Calculated properties

| compound | symmetry | case | functional | remark | γ_surf [J/m2] |
|---|---|---|---|---|---|
| GeSiO4 (100) | #113 | 6.5 Å film | DFT (PBEsol) | - | 1.17 |
| Cr3Fe2 | C2/m | (100) surface, 5.7 Å film | MEAM (force field) | - | 2.32 |
| WP2 (010) | #36 | 16.7 Å film | r2SCAN meta-GGA | doubtful: it includes the strain energy of another functional's geometry | 1.54 |
| Cu2Co3 (001) | #12 | 3.9 Å film | MEAM (force field) | - | 1.68 |
| ScKBr4 (010) | #65 | 5.3 Å film | MACE-MPA-0 (machine-learned potential) | - | 0.03 |
| TcAgO4 (001) | #88 | 5.5 Å film | DFT (PBE) | doubtful: it includes the strain energy of another functional's geometry | -0.03 |
| CrAlB3 | Cm | (010) surface, 4.4 Å film | DFT (PBE) | doubtful: it includes the strain energy of another functional's geometry | 2.39 |
| Te (0001) | #152 | 8.0 Å film | DFT (PBE) | doubtful: it includes the strain energy of another functional's geometry | 0.52 |